HfSiO4 [I41/amd], Ta on Si's site by DD-RSH-CAM → Ta–O nearest-neighbour bond length for charge +1 1.80 angstrom, magnitude of the Ta displacement from its lattice site for defect charge +1 0.00 angstrom, Ta–O nearest-neighbour bond length for charge 0 1.86 angstrom, magnitude of the Ta displacement from its lattice site for defect charge 0 0.00 angstrom, Ta–O nearest-neighbour bond length for charge -1 1.91 angstrom, magnitude of the Ta displacement from its lattice site for defect charge -1 0.00 angstrom